First-principles data

formula; symmetry; functional; result
CrRhZnGa; F-43m; r2SCAN; "imaginary part of the interband dielectric function at 0.5 eV 23; imaginary part of the interband dielectric function at 0.75 eV 16; imaginary part of the interband dielectric function at 1 eV 13; imaginary part of the interband dielectric function at 1.25 eV 13; imaginary part of the interband dielectric function at 1.5 eV 13; imaginary part of the interband dielectric function at 2 eV 15"
Y2MgCoC; P4/mmm, #123; r2SCAN; "imaginary part of the interband dielectric function at 3 eV 12; imaginary part of the interband dielectric function at 5 eV 5.0"
Nb2VAuN; P4/mmm, #123; r2SCAN; "imaginary part of the interband dielectric function at 0.5 eV 42; imaginary part of the interband dielectric function at 0.75 eV 38; imaginary part of the interband dielectric function at 1 eV 26; imaginary part of the interband dielectric function at 1.25 eV 24; imaginary part of the interband dielectric function at 1.5 eV 23; imaginary part of the interband dielectric function at 2 eV 24"
Ba2Ag3In5; P-4m2; r2SCAN; "imaginary part of the interband dielectric function at 0.5 eV 50; imaginary part of the interband dielectric function at 0.75 eV 35; imaginary part of the interband dielectric function at 1 eV 31; imaginary part of the interband dielectric function at 1.25 eV 28; imaginary part of the interband dielectric function at 1.5 eV 31; imaginary part of the interband dielectric function at 2 eV 17"